Simulation summary

(101)-oriented alpha-cristobalite SiO$_2$ with 4.9 Q3 Si-OH surface sites per nm², band of the Si-O stretch of OH bonded to Si (mixed with the bend of OH bonded to Si; motion of the slab's own bonds; 5 modes per cell) at the reacting site before the step Hf-O-H* + AlMe3 → Hf-O-AlMe2* + CH4 (earlier: HfCl4 binds at O-H and loses Cl as HCl, then H2O replaces the grafted group's Cl with OH, releasing HCl (three times)), cell area 1.6 nm²
functional: r2SCAN+rVV10
remark: such values missed their lab check in r2SCAN+rVV10
intensity-weighted average harmonic wavenumber: 930 cm⁻¹
harmonic frequency ω of the deuterated analog (D for H): 917 cm⁻¹

aminated monoclinic HfO2(001), with 3.8 bridging NH2 and 3.8 bridging OH per nm², band of the antisymmetric deformation of CH3 bonded to Si (6 modes per cell) at the reacting site after the step N-H* + SiMe3(NMe2) → N-SiMe3* + HNMe2, 1.1 nm² cell
functional: r2SCAN+rVV10
remark: such values missed their lab check in r2SCAN+rVV10; the product may have lower forms
intensity-weighted average harmonic wavenumber: 1458 cm⁻¹
harmonic frequency ω of the deuterated analog (D for H): 1052 cm⁻¹